DFT results

Calculations on Li2CdGeTe4 in I-42m, #121 with HSE yield a 300 K lattice thermal conductivity (LTC) along a from the Peierls–Boltzmann equation using HSE06 of 4.32 W/m·K, a lattice contribution to the thermal conductivity along b at room temperature (Boltzmann transport, HSE06 hybrid functional) of 4.32 W/m·K, a lattice thermal conductivity along the c axis at room temperature (BTE, HSE06) of 2.51 W/m·K, a phonon MFP at 50% of cumulative κ_L at room temperature from the HSE06 Boltzmann transport equation of 69.0 nm, an average lattice thermal conductivity without isotope scattering at room temperature from the Boltzmann transport equation using HSE06 of 3.80 W/m·K and a relative weight of the four-phonon channel in the scattering of phonons that carry heat, from HSE06-based Boltzmann transport at room temperature of 18.4 %.
Calculations on Ta5N6 in P63/mcm with the Boltzmann equation for a metal (on r2SCAN's electron-phonon coupling, with PBEsol's spin-orbit correction) yield an electron mean free path λ at room temperature (r2SCAN, with any SOC correction) of 1.3 nm, a r2SCAN electron-phonon resistivity at room temperature, SOC-corrected where applicable of 156.53 μΩ·cm, an electrical resistivity of a square nanowire 8 nm wide at room temperature (r2SCAN, with any SOC correction) of 132.0 μΩ·cm, a Drude scattering time τ at room temperature of 3.67 fs, a ratio of worst-direction to best-direction resistivity in r2SCAN, after any SOC correction of 1.50 and a minimum over directions of the phonon-limited resistivity ρ at room temperature (r2SCAN, with SOC correction if any) of 121.73 μΩ·cm.